Computed values

compound	symmetry	case	method	ΔEf [eV atom⁻¹]	experimental value
Th3P4	I-43d, No. 220	-	r²SCAN	-1.63	formation enthalpy = -1195.1 kJ/mol, or -1.7695 eV/atom (298 K, relative to white phosphorus)
Sr2YTaO6	I4/m, No. 87	-	r²SCANh	-3.47	-
KTaS3	Pna21	-	r²SCAN+rVV10	-1.29	-
BiZn2O2(PO4)	Pnma, No. 62	-	r²SCAN	-1.90	-
Na2Zn4O5	C2/m, No. 12	-	r²SCAN	-1.60	-
SrMg2Al2N4	Cm	-	r²SCAN	-1.26	-
BaZn(CO3)2	R-3c, No. 167	-	PBE0	-1.93	-
Ac2Ti3O9	Cmmm, No. 65	-	r²SCAN	-3.55	-
Mn3GaH	P4mm, No. 99	-	PBE	-0.08	-
CaCdB2O5	Pc, No. 7	-	r²SCAN	-2.56	-
CaTcO3	Pm-3m	-	r²SCAN	-2.31	-
Ba4B2ON4	C2/m, No. 12	-	r²SCAN	-1.40	-
Ta5Ni13Se2	Immm	no spin	r²SCAN+rVV10	-0.37	-
NaBa2Cd6	I4_1/amd, No. 141	-	r²SCAN	-0.27	-
NiAlS2	Cmmm	-	r²SCAN	-0.84	-
TlYTe2	R-3m, No. 166	-	HSE06	-1.25	-
TlFe(SO4)2	R-3	-	r²SCAN+U	-1.59	-
Be3Mo4S11	P-6, No. 174	-	r²SCAN+rVV10	-0.95	-
La2Co2O5	Pmc21	-	r²SCAN	-2.51	-
Mg4O(AsO4)2	P-4m2	-	PBE	-1.93	-
Hf2CS2	P-3m1, No. 164	-	r²SCAN+rVV10	-1.43	-
TlSe-type InGaSe2	-	-	r²SCAN+rVV10	-0.58	-
HfIrPtSn	P6_3/mmc, No. 194	-	r²SCAN	-0.69	-
LiTmO2	I4_1/amd, No. 141	-	HSE06	-3.09	-